Calculated properties

According to r2SCAN+U+rVV10, ZnFeF5 (space group C2/c) has a largest atomic moment of 4.06 μB, a magnetisation of 0.00 T and a lead of parallel spins over the best other order of -31 meV per magnetic atom.
According to r2SCAN, Sc7Cl10 (space group Cm) has a largest atomic moment of 0.23 μB, a magnetisation of 0.01 T, a size of the spin polarisation at Fermi level of 28 % and a lead of parallel spins over the best other order of 2 meV per magnetic atom.
According to PBE, KEuO2 (space group I-42d) has a largest atomic moment of 5.92 μB, a magnetisation of 0.81 T, a size of the spin polarisation at Fermi level of 100 % and a lead of parallel spins over the best other order of 23 meV per magnetic atom.
At the r2SCAN level, Ac2CuNiO6 (space group Fm-3m) shows a largest atomic moment of 0.70 μB, a magnetisation of 0.10 T and a size of the spin polarisation at Fermi level of 59 %.